First-principles data

orthorhombic ScInSe$_{3}$ (Cmc2$_{1}$), carriers: electrons, per-atom: 0.05 by r2SCAN -> superconducting critical temperature T$_{c}$ with 0.05 added electrons per atom in r2SCAN 0.6 K, anisotropic T$_{c}$ at a doping of 0.05 electrons per atom (r2SCAN) 0.8 K, EPC constant λ at an n-type doping level of 0.05 electrons/atom (r2SCAN) 0.43, logarithmic average phonon frequency ω$_{log}$ at a doping of 0.05 electrons per atom in r2SCAN 9.8 meV
orthorhombic CuSbS (Pnma), carriers: electrons, per-atom: 0.05 by r2SCAN -> superconducting critical temperature T$_{c}$ with 0.05 added electrons per atom in r2SCAN 4.4 K, anisotropic T$_{c}$ at a doping of 0.05 electrons per atom (r2SCAN) 4.7 K, EPC constant λ at an n-type doping level of 0.05 electrons/atom (r2SCAN) 0.76, logarithmic average phonon frequency ω$_{log}$ at a doping of 0.05 electrons per atom in r2SCAN 10.2 meV